Simulation summary

[DFT-PBE] LaB6(110) surface (space group Pm-3m, #221), film 14.7 angstroms in thickness: surface energy = 2.8 J/m²
[DFT-r2SCAN] BaN2(010) surface (space group C2/c, #15), film 6.5 angstroms in thickness: surface energy = 0.6 J/m²
[DFT (LDA)] CuNiTi(110) surface (space group I4mm, #107), film 8.7 angstroms in thickness: surface energy = 2.1 J/m²
[LAK] SrSi2 (space group P4132), (001) surface, 8.1 Å film (remark: doubtful: it includes the strain energy of another functional's geometry): surface energy = 0.9 J/m²
[DFT-PBEsol] CuCo(10-10) surface (space group P63/mmc, #194), film 4.3 angstroms in thickness: surface energy = 2.1 J/m²
[optB86b-vdW] CsCl-type KI(110) surface, film 15.4 angstroms in thickness (remark: doubtful: it includes the strain energy of another functional's geometry): surface energy = 0.2 J/m²; vs experimental value: KI (Fm-3m): surface energy 0.139 J/m² ((001) face, extrapolated to 0 K, cleavage or contact angle)
[DFT (LDA)] AlYScN3(11-20) surface (space group P3m1, #156), film 4.7 angstroms in thickness: surface energy = 2.7 J/m²
[DFT-PBE] Mg2CaLi(110) surface (space group P4/mmm, #123), film 5.1 angstroms in thickness: surface energy = 0.5 J/m²
[SevenNet-l3i5 (machine-learned potential)] ordered PdTe0.5Se1.5(100) surface (space group P21, #4), film 6.1 angstroms in thickness: surface energy = 0.2 J/m²
[PBE+D3(BJ)] rutile SnO2(100) surface, film 11.9 angstroms in thickness (remark: doubtful: it includes the strain energy of another functional's geometry): surface energy = 1.5 J/m²
[DFT-PBE] antifluorite Rb2Se (space group Fm-3m), (110) surface, 5.7 Å film: surface energy = 0.2 J/m²
[rev-vdW-DF2] TaW (space group P2/m), (010) surface, 15.9 Å film (remark: doubtful: it includes the strain energy of another functional's geometry): surface energy = 3.2 J/m²
[MACE-MPA-0+D3(BJ) (machine-learned potential)] AlTaO4 (space group C2/m), (100) surface, 11.6 Å film: surface energy = 1.6 J/m²
[DFT-PBE] α-Ca(110) surface, film 13.5 angstroms in thickness: surface energy = 0.5 J/m²
[DFT-PBEsol] Sn2CuAu(11-20) surface (space group P-3m1, #164), film 4.2 angstroms in thickness: surface energy = 0.8 J/m²
[DFT-PBE] CrSi2-type TaGe2(0001) surface, film 9.0 angstroms in thickness (remark: doubtful: it includes the strain energy of another functional's geometry): surface energy = 1.7 J/m²
[PET-OMat-S (machine-learned potential)] ordered Mg0.5Zn0.5O(11-20) surface (space group P3m1, #156), film 4.9 angstroms in thickness: surface energy = 1.2 J/m²
[PBE+D3] NaIn2 (space group P6/mmm), (10-11) surface, 13.8 Å film (remark: doubtful: it includes the strain energy of another functional's geometry): surface energy = 0.5 J/m²
[DFT-PBE] Ga2InAu2(0001) surface (space group P63/mmc, #194), film 19.7 angstroms in thickness: surface energy = 0.6 J/m²
[DFT-PBE] Mg2ZnO3 (space group P-3m1), (10-10) surface, 10.4 Å film (remark: doubtful: it includes the strain energy of another functional's geometry): surface energy = 2.8 J/m²
[DFT-PBEsol] GaCsSe3(010) surface (space group P21/c, #14), film 12.8 angstroms in thickness: surface energy = 0.1 J/m²
[PET-OMat-S (machine-learned potential)] Nb2CN (space group R-3m), (10-10) surface, 4.5 Å film: surface energy = 2.5 J/m²
[RPBE+D3] hexagonal CdTe(11-20) surface, film 7.0 angstroms in thickness (remark: doubtful: it includes the strain energy of another functional's geometry): surface energy = 0.3 J/m²
[PET-OMAD-S (machine-learned potential)] IrRu(11-20) surface (space group P-6m2, #187), film 9.6 angstroms in thickness: surface energy = 3.5 J/m²
[CHGNet 0.3.0 (machine-learned potential)] Mg4PBr5 (space group P-62m), (10-10) surface, 6.8 Å film: surface energy = 0.1 J/m²
[DFT-PBE] Al2AgNiRu(110) surface (space group I4mm, #107), film 6.3 angstroms in thickness (remark: doubtful: it includes the strain energy of another functional's geometry): surface energy = 1.6 J/m²
[EAM (force field)] FeNi(10-11) surface (space group R-3m, #166), film 6.4 angstroms in thickness: surface energy = 1.7 J/m²
[DFT-PBE] NbTiSi4(110) surface (space group F222, #22), film 4.2 angstroms in thickness: surface energy = 1.9 J/m²
[vdW-DF-cx] c-BN(110) surface, film 7.6 angstroms in thickness (remark: doubtful: it includes the strain energy of another functional's geometry): surface energy = 3.4 J/m²
[DFT-PBEsol] ZrSiC2(11-20) surface (space group R3m, #160), film 8.2 angstroms in thickness: surface energy = 1.5 J/m²
[DFT (LDA)] LaMn2Si2 (space group I4/mmm), (101) surface, 3.7 Å film (remark: doubtful: it includes the strain energy of another functional's geometry): surface energy = 2.1 J/m²
[DFT-r2SCAN] Cd3Sc(0001) surface (space group P63/mmc, #194), film 9.6 angstroms in thickness: surface energy = 0.9 J/m²